{"compound": "dissociative electron capture by gaseous GeH(SiH3) to form the GeH⁻ anion and neutral SiH3", "method": "PBE0-D3(BJ)//ωB97X-D3(BJ)", "remark": "not checked against measurements", "thermochemical threshold Eth(0 K) [eV]": 1.19}
{"compound": "gas-phase dissociative electron attachment e⁻ + (SiH2O)3 → H5O3Si3 (SMILES O1[SiH]O[SiH2]O[SiH2]1) + H⁻", "system": "parent molecule: cyclotrisiloxane", "method": "ωB97M-V//ωB97X-D3(BJ)", "remark": "not checked against measurements", "thermochemical threshold Eth(0 K) [eV]": 3.28}
{"compound": "gas-phase dissociative electron attachment e⁻ + CoMe(CO)2 → CoMe(CO)⁻ + CO", "method": "PBE0-D3(BJ)//ωB97X-D3(BJ)", "remark": "not checked against measurements", "thermochemical threshold Eth(0 K) [eV]": -0.12}
{"compound": "electron-induced dipolar dissociation of gaseous Al(SiCl3)Cl2 into Cl⁻ and Al(SiCl3)Cl⁺", "method": "ωB97M-V//ωB97X-D3(BJ)", "remark": "not checked against measurements", "thermochemical threshold Eth(0 K) [eV]": 8.47}
{"compound": "gas-phase EI fragmentation pathway TiCl3(NH3) + e⁻ → TiCl2(NH3) + Cl⁺ + 2e⁻", "method": "B2GP-PLYP-D3(BJ)//ωB97X-D3(BJ)", "remark": "not checked against measurements", "thermochemical threshold Eth(0 K) [eV]": 17.39}
{"compound": "gas-phase dissociative electron attachment e⁻ + IrCp(OH2) → IrCp⁻ + H2O", "method": "PBE0-D3(BJ)//ωB97X-D3(BJ)", "remark": "not checked against measurements; a ground state's spin is unsure", "thermochemical threshold Eth(0 K) [eV]": -0.22}
{"compound": "gas-phase ion-pair formation e⁻ + InCl2(OEt) → InCl2⁻ + OEt⁺ (rearranged) + e⁻", "method": "PBE0-D3(BJ)//ωB97X-D3(BJ)", "remark": "not checked against measurements", "thermochemical threshold Eth(0 K) [eV]": 5.86}
{"compound": "SiH3⁻ formation from Bi(SiH3)2 by gas-phase DEA with loss of neutral Bi(SiH3)", "method": "B2GP-PLYP-D3(BJ)//ωB97X-D3(BJ)", "remark": "not checked against measurements", "thermochemical threshold Eth(0 K) [eV]": 0.76}
{"compound": "gas-phase dissociative electron attachment e⁻ + SnMe(NMe2)2 → SnMe(NMe2) + NMe2⁻", "method": "ωB97M-V//ωB97X-D3(BJ)", "remark": "not checked against measurements", "thermochemical threshold Eth(0 K) [eV]": 0.54}
{"compound": "gas-phase dissociative ionization e⁻ + EtCOOH → CH2C(O)OH⁺ (rearranged) + CH3 + 2 e⁻", "system": "parent molecule: propionic acid", "method": "CCSD(T)//ωB97X-D3(BJ)", "thermochemical threshold Eth(0 K) [eV]": 11.81}
{"compound": "gas-phase dissociative electron attachment e⁻ + Ti(C5Me5) → Ti⁻ + C5Me5", "method": "r2SCAN-D4//ωB97X-D3(BJ)", "remark": "not checked against measurements; a ground state's spin is unsure", "thermochemical threshold Eth(0 K) [eV]": 3.00}
{"compound": "the gas-phase dissociative electron attachment e⁻ + RuF2(CO) → RuF(CO) + F⁻", "method": "r2SCAN-D4//ωB97X-D3(BJ)", "remark": "not checked against measurements", "thermochemical threshold Eth(0 K) [eV]": 1.17}
{"compound": "the gas-phase ion-pair formation e⁻ + GeH(OMe)3 → Ge(OMe)3⁺ + H⁻ + e⁻", "method": "B2GP-PLYP-D3(BJ)//ωB97X-D3(BJ)", "remark": "not checked against measurements", "thermochemical threshold Eth(0 K) [eV]": 9.89}
{"compound": "gas-phase ion-pair formation e⁻ + Rh(MeCp)(C4H6) → Rh(MeCp)⁻ + 1,3-C4H6⁺ + e⁻", "system": "ligand: butadiene", "method": "B2GP-PLYP-D3(BJ)//ωB97X-D3(BJ)", "remark": "not checked against measurements; the double hybrid and the other functionals disagree", "thermochemical threshold Eth(0 K) [eV]": 12.03}
{"compound": "gas-phase dissociative ionization e⁻ + SbH(NHMe)2 → SbH(NHMe)⁺ + NHMe + 2 e⁻", "method": "PBE0-D3(BJ)//ωB97X-D3(BJ)", "remark": "not checked against measurements", "thermochemical threshold Eth(0 K) [eV]": 9.30}
{"compound": "gas-phase dissociative electron attachment e⁻ + Sn(iPr)(NMe2)2 → Sn(iPr)(NMe2)⁻ + NMe2", "method": "ωB97M-V//ωB97X-D3(BJ)", "remark": "not checked against measurements", "thermochemical threshold Eth(0 K) [eV]": 0.54}